compound  space group  functional  remark  alloy formation enthalpy from the C2/m parent compounds LiCaMgSiN3 and LiSrMgSiN3 [meV/atom]
Li2SrCaMg2Si2N6  C2  DFT (LDA)  doubtful: it includes the strain energy of another functional's geometry  2.261